{"formula": "WFe₂AuN", "sg": "P4/mmm, #123", "xc": "HSE06", "remark": "not the ground state", "DOS near EF (about ±0.2 eV) [states/eV per atom]": 0.242, "degree of spin polarisation around EF [%]": -37.24, "maximum local spin moment [μB]": 2.916}
{"formula": "orthorhombic Sb2Se3", "sg": "Pnma", "case": "+4.5% shear strain between [001] and [010]", "measured": "unstrained Sb2Se3 (Pnma): electron mass 2.2 m_e", "xc": "HSE06+D3", "electron band mass [mₑ]": 0.28}